Calculated properties

1. cubic Ni₃Sb₄O₆F₆ (space group #217), sulfur atom occupying an oxygen lattice site, 1 in every 12 substituted: r2SCAN+rVV10 (remark: not the ground state) net spin magnetic moment per cell 12 Bohr magnetons, largest local magnetic moment (spin contribution) 1.764 Bohr magnetons
2. berndtite (tin(IV) sulfide) (space group #164), two-dimensional (2D) nanosheet, number of layers: 2: PBEsol+D3(BJ) electron affinity χ 5.25 eV; vs experiment: SnS2 (P-3m1): electron affinity = 4.16 eV (single crystal, 300 K, slight surface contamination, possible band bending, XPS and IPES)
3. trigonal Zr₃Ir₂RhAl₃ (space group #157), neutral carbon interstitial, 27-atom simulation cell, with respect to the elemental phases: LDA (remark: doubtful: it includes the strain energy of another functional's geometry) E_f 0.79 eV
4. monoclinic SrCa₅S₆ (space group #12): DD-r2SCANH theoretical largest spacing between adjacent energy levels near the Fermi level 4.289 eV, theoretical energy gap between occupied and unoccupied states 4.289 eV
5. orthorhombic Au₂AgIn₂ (space group #59), (010) face, 9.3 Å thick film: PBEsol mean NN distance 2.760 Å, vertical distance between the film's topmost and bottommost nuclei 7.366 Å, shortest interatomic distance d_min 2.728 Å
6. BaSrRhH5 (space group Imm2): PBEsol+DMFT maximum PM-phase persistent d-shell moment 0.000 Bohr magnetons, largest instantaneous d-electron local moment 1.019 Bohr magnetons
7. monoclinic Al₂Ga₄Te₃S₃ (space group #8): LDA electron effective mass 0.26 m_0
8. Sr3LiPd3 (space group Cmcm): PET-MAD-S 1.6 (machine-learned potential) compression modulus 46 GPa
9. Ba3CaSr2Fe2O12 (space group P-4): PBEsol (remark: doubtful) net magnetization 0.40 μ_B/atom
10. rhombohedral potassium azide (KN₃) (space group #166), (112̄0) face, 8.3 Å thick film: r2SCAN+rVV10 (remark: doubtful: it includes the strain energy of another functional's geometry) surface energy σ 0.23 J m-2
11. TiSnTe4 (space group I-4), Se substituting for Te, 1 in 32: r2SCAN50 theoretical largest spacing between adjacent energy levels near the Fermi level 2.727 eV, theoretical energy gap between occupied and unoccupied states 2.727 eV
12. V4MoCr3 (space group Pmmm), neutral Cr-on-Mo antisite, 32-atom cell: TM electronic DOS in a window of about ±0.4 eV centered on the Fermi energy 1.042 states/eV per atom